Computed values

Compound; Symmetry; experiment; Theory; Remark; net magnetization [μB per atom]
Ga2BaGe4; #12; -; PBEsol; -; 0.0
MoLi2N2; #160; -; r2SCAN; -; 0.0
K2S2O7; C2/c; -; r2SCAN; -; 0.0
CaSeO4; #88; -; PBE; -; 0.0
YCo2Ni3P3; Cmcm; -; r2SCAN; -; 0.2
EuB2O3F2; #157; -; r2SCAN+rVV10; the magnetic order is undecided; 0.9
Ta2NaKO6; #225; -; r2SCAN; -; 0.0
NiMnF6; Fm-3m; NiMnF6 (phase not stated): saturation moment per atom 0.569 μB (4.2 K); PBE; -; 0.6
Ni3Fe2Gd; #191; -; r2SCAN; -; 0.0
FeMn3Si6; #3; -; r2SCAN; -; 0.0
GaK2Cl5; #15; -; r2SCAN+rVV10; -; 0.0
K2HgPdF6; R-3; -; r2SCAN; -; 0.0
Ir3Co2Fe3; #166; -; r2SCAN; -; 2.1
CoAgCl3; #167; -; r2SCAN; -; 0.0
matlockite-type PbIF; -; -; HSE06; -; 0.0
TiKF4; #123; -; HSE06+D3; -; 0.0
Sn2RbBr5; #140; -; r2SCAN+rVV10; -; 0.0
BiMg4RbAs2; #123; -; r2SCAN; -; 0.0
TcRuI4Cl2; #12; -; r2SCAN+rVV10; -; 0.0
TaCsCl6; #148; -; PBE; -; 0.0
MnSrGe3; #194; -; PBE; -; 0.4
Ba2KO; #67; -; PBE; -; 0.0
VRbF3; #194; -; r2SCAN+rVV10; -; 0.0
L12 MnNi3; Pm-3m; saturation moment per atom 1.015 μB (ordered, annealed 3 weeks at 470 C, extrapolated to infinite field and 0 K, specific magnetization); r2SCAN; -; 1.4